Calculated properties

* In3 Ir1 La3 Sn2 (P-62m): DFT (r2SCAN) partial DOS of Sn 5p states at E_F per eV and Sn atom 0.085